DFT results

A neutral Pd-on-Bi antisite (site 2 of 3) in Ba2CaPd3Bi4 (P-4m2) (30 atoms/cell) was studied in r2SCAN, where its average outward movement of the atoms coordinating the defect site equals -0.012 Å and its maximum host-atom displacement Δr_max equals 0.150 Å. Within r2SCAN, Si-site Ge in SrIrSi (P213) (1/8 substitution) is found to have a D(E) averaged from about 0.4 eV below to about 0.4 eV above EF of 0.555 states/eV per atom. Within LDA, La3NiIr2Zn3 (P-62m) is found to have a D(E) averaged from about 0.4 eV below to about 0.4 eV above EF of 0.575 states/eV per atom. A neutral Mg-on-Pd antisite (site 3 of 4) in Ca3MgPd8 (Cm) (relative to the pure elements, supercell of 36 atoms) was studied in TM (remark: doubtful: it includes the strain energy of another functional's geometry), where its defect formation enthalpy ΔHf equals -0.16 eV. Within vdW-DF-cx, the (100) face of Ta4WC5 (C2/m) (t_film = 18.0 Å) is found to have a D(E) averaged from about 0.2 eV below to about 0.2 eV above EF of 0.365 states/eV per atom. Within HSE06, the (001) surface of Pt2Cu5 (C2/c) (17.0 Å film) (remark: doubtful: it includes the strain energy of another functional's geometry) is found to have an E_surf of 1.82 J/m2. Within r²SCAN+SOC, a neutral Pd-on-Zr antisite in ZrIr2Pd (P4/mmm) (32-atom cell) is found to have a D(E) averaged from about 0.4 eV below to about 0.4 eV above EF of 0.796 states/eV per atom. Within r2SCAN, the (001) face of Sr3Si2As4 (C2/c) (t_film = 12.4 Å) is found to have an electron affinity (EA) of 2.97 eV.